First-principles data

crystal & space group & system & theory & redness minus yellowness (a* − b*) \\
\hline
Fe$_{3}$ZrGe$_{2}$ & Pmmn & wavelength: 633, thickness: 10 & r2SCAN & -2.2 \\
CuZrGeAs & P4/nmm & - & r2SCAN & -5.3 \\